{"formula": "Pt3Sn4", "sg": "No. 166", "xc": "r2SCAN", "optical absorption per unit volume of a small spherical particle in water between 400 and 700 nm [μm²/μm³]": 13, "optical absorption per unit volume of a small spherical particle in water between 700 and 1350 nm [μm²/μm³]": 5.6}
{"formula": "CuAmOS", "sg": "P4/nmm", "xc": "r2SCAN", "optical absorption per unit volume of a small spherical particle in water between 400 and 700 nm [μm²/μm³]": 3.3, "optical absorption per unit volume of a small spherical particle in water between 700 and 1350 nm [μm²/μm³]": 4.2}
{"formula": "TiSe2", "sg": "No. 166", "xc": "r2SCAN+rVV10", "optical absorption per unit volume of a small spherical particle in water between 400 and 700 nm [μm²/μm³]": 16, "optical absorption per unit volume of a small spherical particle in water between 700 and 1350 nm [μm²/μm³]": 3.9}
{"formula": "Pt5Cu4Al", "sg": "No. 123", "xc": "r2SCAN", "optical absorption per unit volume of a small spherical particle in water between 400 and 700 nm [μm²/μm³]": 19, "optical absorption per unit volume of a small spherical particle in water between 700 and 1350 nm [μm²/μm³]": 4.2}
{"formula": "Sc5Zn2Sb", "sg": "No. 140", "xc": "r2SCAN", "optical absorption per unit volume of a small spherical particle in water between 400 and 700 nm [μm²/μm³]": 22, "optical absorption per unit volume of a small spherical particle in water between 700 and 1350 nm [μm²/μm³]": 6.5}
{"formula": "Hf2MoAl3", "sg": "No. 166", "xc": "r2SCAN", "optical absorption per unit volume of a small spherical particle in water between 400 and 700 nm [μm²/μm³]": 14, "optical absorption per unit volume of a small spherical particle in water between 700 and 1350 nm [μm²/μm³]": 5.6}
{"formula": "Ni2IrPd", "sg": "R-3m", "xc": "r2SCAN", "optical absorption per unit volume of a small spherical particle in water between 400 and 700 nm [μm²/μm³]": 11, "optical absorption per unit volume of a small spherical particle in water between 700 and 1350 nm [μm²/μm³]": 2.4}
{"formula": "BiSb", "sg": "No. 10", "xc": "r2SCAN+rVV10", "optical absorption per unit volume of a small spherical particle in water between 400 and 700 nm [μm²/μm³]": 7.4, "optical absorption per unit volume of a small spherical particle in water between 700 and 1350 nm [μm²/μm³]": 2.4}
{"formula": "FeNi2Cu", "sg": "No. 47", "xc": "r2SCAN", "optical absorption per unit volume of a small spherical particle in water between 400 and 700 nm [μm²/μm³]": 14, "optical absorption per unit volume of a small spherical particle in water between 700 and 1350 nm [μm²/μm³]": 4.5}
{"formula": "TaPd3Au", "sg": "No. 12", "xc": "r2SCAN", "optical absorption per unit volume of a small spherical particle in water between 400 and 700 nm [μm²/μm³]": 10, "optical absorption per unit volume of a small spherical particle in water between 700 and 1350 nm [μm²/μm³]": 4.1}
{"formula": "Ca2MgSn8", "sg": "No. 123", "xc": "r2SCAN", "optical absorption per unit volume of a small spherical particle in water between 400 and 700 nm [μm²/μm³]": 10, "optical absorption per unit volume of a small spherical particle in water between 700 and 1350 nm [μm²/μm³]": 2.2}
{"formula": "Mn2BiTe", "sg": "P-6m2", "xc": "r2SCAN", "optical absorption per unit volume of a small spherical particle in water between 400 and 700 nm [μm²/μm³]": 13, "optical absorption per unit volume of a small spherical particle in water between 700 and 1350 nm [μm²/μm³]": 2.3}